DFT results

## Sc₃RuAg₂ [P4/mmm], v_Ru⁰, 24-atom cell
r²SCAN+rVV10 results
near-Fermi-level density of states (DOS, window half-width ≈ 0.4 eV): 0.721 states/eV per atom